Calculated properties

optB88-vdW gives BaSrIn2P2 [Imma] (remark: doubtful: it includes the strain energy of another functional's geometry) a SrInP–BaInP mixing energy (P4/nmm endmembers as reference) of 13.96 meV per atom.

optB88-vdW gives tetragonal ordered Ba0.25Sr0.75InP [I4mm] (remark: doubtful: it includes the strain energy of another functional's geometry) a SrInP–BaInP mixing energy (P4/nmm endmembers as reference) of 11.33 meV per atom.